[revPBE+D3] Al4PSb3 (Pmm2), +1% (001) biaxial strain: electron effective mass = 0.22 m_e
[r²SCAN] cadmium sulfide (P63mc): electron effective mass = 0.15 m_e [measured: CdS (wurtzite, zincblende): electron mass 0.21 m_e (300 K)]
[GGA-PBEsol] Ga2PAs (Cm), -2% (100) biaxial strain: electron effective mass = 0.35 m_e
[LDA] La2LuScO6 (P-6m2): electron effective mass = 0.98 m_e
[r²SCAN] LaYAl2O6 (P4/mmm): electron effective mass = 0.51 m_e
[PBE+D3(BJ)] Zn4S3O (Cm), +2.4% biaxial strain in the (010) plane: electron effective mass = 0.15 m_e
[GGA-PBE] Ge3HfTi2O9 (P4mm) (remark: doubtful): electron effective mass = 0.66 m_e
[PBEsol+D3(BJ)] In3GaSe2S2 (R3m): electron effective mass = 0.13 m_e
[LDA (VWN)] tin monoxide (Pmn21): electron effective mass = 0.35 m_e
[LDA] HfGeTi2O8 (Pmm2), [010], [001] shear strain component = +0.75%: electron effective mass = 0.57 m_e
[vdW-DF-cx] Au2BiAlO4 (P-3m1): electron effective mass = 0.32 m_e
[LDA] magnesium metasilicate (Pbcn), -3% (010) biaxial strain: electron effective mass = 0.44 m_e
[GGA-PBEsol] CuAlCl4 (P-42c), +3% shear strain between [001] and [110]: electron effective mass = 0.40 m_e
[GGA-PBE] CdZn2Te3 (P3m1), +2% [1-100] uniaxial strain, lateral dimensions fixed: electron effective mass = 0.06 m_e
[GGA-PBE] copper(I) bromide, two-dimensional crystal: electron effective mass = 0.42 m_e
[GFN1-xTB (tight binding)] W4SSe6Te (Cm) (remark: doubtful): electron effective mass = 0.60 m_e
[GGA-PBE] lutetium niobate (P-4m2) (remark: doubtful): electron effective mass = 0.63 m_e
[MS2] Lu2YSc3O9 (P3m1), +3% (0001) biaxial strain, out-of-plane dimension fixed: electron effective mass = 1.41 m_e
[GGA-PBE] La3Ti2N3O4 (I-4m2), uniaxial [110] strain of -1%: electron effective mass = 0.47 m_e
[GFN1-xTB (tight binding)] AlB3N3P (Imm2), P = 3 GPa: electron effective mass = 0.88 m_e
[PBE+D3(BJ)] Sb4Se3Te3, two-dimensional crystal, in-plane strain: +3%, biaxial: electron effective mass = 0.10 m_e
[GGA-PBEsol] WSSe, sheet, -2% biaxial strain in its plane: electron effective mass = 0.57 m_e
[GGA-PBE] HfSnO4 (P21), same cell size and shape as HfTiO4: electron effective mass = 0.76 m_e
[GGA-PBE] AlGaMgO4 (R3m): electron effective mass = 0.30 m_e
[r²SCAN] SnWO5 (Pmc21), uniaxial [001] strain of -1%: electron effective mass = 1.50 m_e
[GGA-PBEsol] platinum dioxide, two-dimensional crystal: electron effective mass = 1.53 m_e
[GGA-PBEsol] Sn2WSiO8 (R3m): electron effective mass = 0.66 m_e
[r2SCAN+rVV10] CsKY2Cd2N4 (I-42m), +1.6% (001) biaxial strain, out-of-plane dimension fixed: electron effective mass = 0.25 m_e
[PBE+D3(BJ)] GaAlB2N4 (P-6m2), at 1 GPa: electron effective mass = 0.69 m_e
[GGA-PBE] GaAl2Sb2As (Imm2): electron effective mass = 0.05 m_e
[GGA-PBEsol] Al7As3PSb3 (P1) (remark: doubtful): electron effective mass = 0.32 m_e
[GGA-PBEsol] Mg2SnGeN4 (Pc), uniaxial [001] strain of -1%: electron effective mass = 0.20 m_e